DFT results

Sr3Bi2S4Te2 (space group R-3m) was studied in HSE06+D3(BJ), where its lowest optical phonon at the zone centre (negative if imaginary) equals 26.24 cm⁻¹.

Within PBEsol, ZrAlSe (space group P4/nmm) is found to have a lowest optical phonon at the zone centre (negative if imaginary) of 95.35 cm⁻¹.

Na2CaCl4 (space group C2/m) was studied in PBEsol, where its lowest optical phonon at the zone centre (negative if imaginary) equals 55.94 cm⁻¹, its mean electronic relative permittivity equals 2.619 and its long-wavelength refractive index (mean over directions) equals 1.619.

Within PBEsol, CsNa₂Bi (space group Pmmn) (-0.5% uniaxial strain along [010]) is found to have a lowest optical phonon at the zone centre (negative if imaginary) of 37.87 cm⁻¹.